r2SCAN+rVV10 run on scandium indium aluminum nitride Sc2InAl3N6 [Pmm2, no. 25], mercury at the aluminum position (site 3 of 3), substitution level 1/12 (remark: doubtful: it includes the strain energy of another functional's geometry) finished: substitution energy = 7.30 eV
hybrid DFT (HSE06) run on half-Heusler ErNiSb [F-43m], Si substituting for Sb, 1 in 8 (remark: doubtful: it includes the strain energy of another functional's geometry) finished: substitution energy = 1.45 eV
PBEsol+D3(BJ) run on GaAl5 intermetallic [P-3m1, no. 164], germanium at the gallium position, substitution level 1/4 (remark: doubtful: it includes the strain energy of another functional's geometry) finished: substitution energy = 0.21 eV
PET-OMat-S (machine-learned potential) run on purple plague (AuAl2) [Fm-3m, no. 225], nickel at the aluminum position, substitution level 1/16 finished: substitution energy = 1.06 eV
PET-MAD-S 1.6 (machine-learned potential) run on molybdenum phosphide (MoP) [P3m1, no. 156], bismuth at the molybdenum position, substitution level 1/18 finished: substitution energy = 5.63 eV
DFT-PBEsol run on D022 vanadium trialuminide, cobalt at the vanadium position, substitution level 1/9 finished: substitution energy = 0.64 eV
vdW-DF3-opt2 run on cinnabar-type mercury selenide, tin at the mercury position, substitution level 1/12 (remark: doubtful: it includes the strain energy of another functional's geometry) finished: substitution energy = -0.24 eV
r2SCAN+D3(BJ)-ATM run on ordered Cd0.25Zn0.75O [Pmn21, no. 31], silver at the cadmium position, substitution level 1/4 finished: substitution energy = 3.12 eV
OFR2 run on vanadyl molybdate (VMoO5) [P4/n, no. 85], sodium at the molybdenum position, substitution level 1/4 (remark: doubtful: it includes the strain energy of another functional's geometry) finished: substitution energy = 3.81 eV
hybrid DFT (HSE06) run on Ti3Nb2C2N3 [I4/mmm], P substituting for N (next to 2 Nb and 4 Ti), 1 in 15 (remark: doubtful: it includes the strain energy of another functional's geometry) finished: substitution energy = 2.78 eV
hybrid DFT (HSE06) run on ZrTiZnGa [I-4m2], Sc substituting for Zr, 1 in 8 finished: substitution energy = -0.01 eV
DFT-PBEsol run on LiInSi2O6 [C2/c, no. 15], zinc at the indium position, substitution level 1/4 finished: substitution energy = 2.59 eV
DFT-PBEsol run on manganese iron tantalum oxide Mn2FeTaO6 [R3, no. 146], chromium at the manganese position (site 1 of 2), substitution level 1/8 finished: substitution energy = -0.48 eV
r2SCAN+rVV10 run on zirconium cobalt nickel silicide Zr3CoNiSi3 [Amm2, no. 38], iron at the nickel position, substitution level 1/6 finished: substitution energy = 0.97 eV
DFT (r2SCAN) run on TaNi5 intermetallic [Cmmm, no. 65], hafnium at the tantalum position, substitution level 1/6 (remark: doubtful: two programs disagree under PBEsol) finished: substitution energy = -0.32 eV
DFT (LDA) run on In5Te2Se2S [R3m, no. 160], chlorine at the sulfur position, substitution level 1/4 (remark: doubtful: it includes the strain energy of another functional's geometry) finished: substitution energy = -0.29 eV
r2SCAN+SOC run on Y6AuAg5 intermetallic [P2/m, no. 10], calcium at the yttrium position (14-fold site), substitution level 1/12 (remark: doubtful: it includes the strain energy of another functional's geometry) finished: substitution energy = 0.12 eV
r2SCAN+SOC run on Ba2YPd3Sb4 [C222], Sn substituting for Sb (site 2 of 3), 1 in 12 (remark: doubtful: it includes the strain energy of another functional's geometry) finished: substitution energy = 0.16 eV
r2SCAN+rVV10 run on manganese germanide MnGe2 [I4/mcm, no. 140], cobalt at the manganese position, substitution level 1/8 (remark: doubtful: it includes the strain energy of another functional's geometry) finished: substitution energy = -0.13 eV
DFT (r2SCAN) run on ordered Hf0.5Zr0.5Al2 [F-43m, no. 216], niobium at the zirconium position, substitution level 1/4 finished: substitution energy = 0.78 eV
r2SCAN+D3(BJ) run on 4Hb-tantalum disulfide, lithium at the tantalum position (site 2 of 2), substitution level 1/12 finished: substitution energy = 2.64 eV
SevenNet-l3i5 (machine-learned potential) run on In3AlAsSb3 [Pmm2], Cd substituting for Al, 1 in 4 finished: substitution energy = 0.12 eV
hybrid DFT (HSE06) run on barium hafnium bismuth oxide Ba3Hf2BiO9 [P-3, no. 147], europium at the barium position (site 2 of 2), substitution level 1/9 (remark: doubtful: it includes the strain energy of another functional's geometry) finished: substitution energy = -0.23 eV
PET-OMAD-S (machine-learned potential) run on lanthanum scandium rhodium silicide La2ScRh4Si3 [C222, no. 21], copper at the rhodium position (site 2 of 3), substitution level 1/12 finished: substitution energy = 1.66 eV
PET-MAD-S 1.6 (machine-learned potential) run on HfZr2Se2Te4 [P1, no. 1], antimony at the tellurium position (site 1 of 4), substitution level 1/16 (remark: doubtful: it includes the strain energy of another functional's geometry) finished: substitution energy = 1.60 eV
DFT-PBEsol run on wolframite-type magnesium molybdate [P2/c, no. 13], tin at the magnesium position, substitution level 1/4 finished: substitution energy = 3.81 eV
DFT-PBEsol run on enargite (Cu3AsS4), tungsten at the arsenic position, substitution level 1/4 finished: substitution energy = -0.66 eV
DFT (LDA) run on Y2BiTe [R-3m], S substituting for Te, 1 in 7 (remark: doubtful: it includes the strain energy of another functional's geometry) finished: substitution energy = -1.20 eV
PET-OMat-S+D3(BJ) (machine-learned potential) run on InGa3As3Sb [P3m1], Al substituting for Ga (next to 1 As and 3 Sb), 1 in 12 finished: substitution energy = 0.01 eV
PET-MAD-S 1.6 (machine-learned potential) run on B2 PdAl [Pm-3m, no. 221], germanium at the palladium position, substitution level 1/16 finished: substitution energy = 2.69 eV
MACE-MPA-0 (machine-learned potential) run on Sr4N2BrI [R-3m], P substituting for N, 1 in 8 finished: substitution energy = -0.43 eV
rVV10 run on ordered Ga0.75Al0.25Se [P3m1, no. 156], arsenic at the selenium position (site 5 of 8), substitution level 1/24 finished: substitution energy = 1.29 eV